| Formula | Space group | System | Theory | Calculated minimum direct band gap [eV] |
|---|---|---|---|---|
| La2Pd2O7 | Fd-3m | on the lattice of La2Ni2O7 | GGA-PBEsol | 1.071 |